Computed values

| crystal | space group | theory | remark | formation energy from the elements [eV per atom] | measured |
|---|---|---|---|---|---|
| Zr3NbSe8 | R-3m | r²SCAN+D3(BJ) | - | -1.4 | - |
| chalcopyrite ZnGeN2 | - | SOGGA | doubtful: it includes the strain energy of another functional's geometry | -0.3 | - |
| LiAl3Cu12 | Im-3m | SevenNet-l3i5 (machine-learned potential) | - | -0.2 | - |
| Sc4RhNi2 | R-3m | HSE06 | doubtful: it includes the strain energy of another functional's geometry | -0.6 | - |
| ordered In0.5Ga0.5S0.5Se0.5 | P2/m | LDA | doubtful: it includes the strain energy of another functional's geometry | -0.6 | - |
| W5Ir4Ni | P4/mmm | SevenNet-l3i5 (machine-learned potential) | - | -0.2 | - |
| MgLaCuGa2 | I-4m2 | PBEsol | - | -0.4 | - |
| PtAg3 | C2/m | PET-MAD-S 1.6 (machine-learned potential) | - | 0.0 | - |
| Mg3Pd3Ga2 | Cmcm | PET-OMAD-S (machine-learned potential) | - | -0.6 | - |
| Ni5Co5Cu | Cm | HSE06 | doubtful: it includes the strain energy of another functional's geometry | 0.0 | - |
| Li2Ba2BiSb | Imma | HSE06 | - | -1.1 | - |
| MgTiNi2Bi2 | I-42d | r2SCAN | - | -0.3 | - |
| TaCoCuAl | P4mm | r2SCAN | - | -0.2 | - |
| BaMgPF | P4/nmm | HSE06 | - | -2.2 | - |
| Sr3Ca3SnSi2 | P-62c | rSCAN | doubtful: it includes the strain energy of another functional's geometry | -0.6 | - |
| Fe2Co5Ni5 | C2/m | PET-OMat-S (machine-learned potential) | - | 0.0 | - |
| ordered CsRb2Au3Sb0.5As1.5 | Pm | PBEsol | - | -0.5 | - |
| Ir4Ru5 | I4/mmm | vdW-DF2 | doubtful: it includes the strain energy of another functional's geometry | 0.2 | - |
| Ca6Sn2NF | Fm-3m | r2SCAN | - | -1.4 | - |
| Ti3InS6 | R-3 | r2SCAN | - | -1.4 | - |
| Cs2PdSe2 | Pbam | r2SCAN | - | -1.0 | - |
| Ru2Cu7Al3 | P3m1 | LDA | doubtful: it includes the strain energy of another functional's geometry | -0.1 | - |
| Ac4O4BrCl3 | I4mm | r2SCAN | - | -3.5 | - |
| theta-Al2O3 | C2/m | PBEsol+D3(BJ) | doubtful: it includes the strain energy of another functional's geometry | -3.1 | Al2O3 (α, R-3c): formation enthalpy -1669.8 kJ/mol (298 K) |